Calculated properties

With r²SCAN+rVV10, we obtain for a single Cu adatom on Al(111) with Ga in a quarter of its top layer (remark: the adatom is metastable, as it's lower once it enters or rearranges the surface; the added element's arrangement is assumed) a nearest-neighbor Al distance at the lowest-energy site of 2.38 Å, a height above the topmost atom of the clean surface at the most stable adsorption site of 1.65 Å and an abs(μ_spin) on the adatom (Hirshfeld, lowest site) of 0.00 μB.